{"formula": "CsPaSe3", "sg": "Pm-3m", "xc": "HSEsol", "heat of formation [eV per atom]": -1.58}
{"formula": "LuNiO2 (lutetium nickel oxide)", "sg": "C2/m", "xc": "r²SCAN+U", "heat of formation [eV per atom]": -2.46}
{"formula": "As2Te3", "sg": "P6_3", "xc": "r²SCAN+D4", "heat of formation [eV per atom]": 0.06, "measured": "As2Te3 (C2/m): formation enthalpy = -9 kcal/mol (298 K)"}
{"formula": "Be2N6Si3Zn", "sg": "Cm", "xc": "DFT (r2SCAN)", "heat of formation [eV per atom]": -1.20}
{"formula": "Y3O4 (yttrium oxide)", "sg": "C2/c", "xc": "DFT (r2SCAN)", "heat of formation [eV per atom]": -3.63}
{"formula": "Ti-Au compound TiAu6", "sg": "C2/m", "xc": "DFT (r2SCAN)", "heat of formation [eV per atom]": -0.22}
{"formula": "La2NiCoO6 (lanthanum nickel cobalt oxide)", "sg": "P2_1/c", "xc": "r²SCAN+U", "heat of formation [eV per atom]": -2.53}
{"formula": "MgAl2GeC3", "sg": "Pnma", "xc": "DFT (r2SCAN)", "heat of formation [eV per atom]": 0.04}
{"formula": "Cu2Sn2O5 (copper tin oxide)", "sg": "P1", "xc": "r²SCAN+rVV10", "heat of formation [eV per atom]": -1.42}
{"formula": "SrFeO(BO3)", "sg": "Pnma", "xc": "r²SCAN+U", "heat of formation [eV per atom]": -2.57}
{"formula": "Nb-W-Mn compound NbWMn6", "sg": "P4/mmm", "xc": "DFT (r2SCAN)", "heat of formation [eV per atom]": 0.12}
{"formula": "Ru2VO7 (ruthenium vanadium oxide)", "sg": "P2/c", "xc": "r²SCAN+rVV10", "heat of formation [eV per atom]": -1.61}